r2SCAN meta-GGA gives layered perovskite LaO₇RbTa₂ a bulk modulus K of 87 GPa. HSE06 hybrid DFT predicts that LaWBO6 in P21 has an E_form of -2.75 eV per atom. r2SCAN+rVV10 predicts that Ag₇Sn in #225 has an E_form of 0.00 eV per atom. r2SCAN meta-GGA predicts that Al₄NiZn in #124 has a shear modulus of 27 GPa and a Young's modulus (Y) of 75 GPa.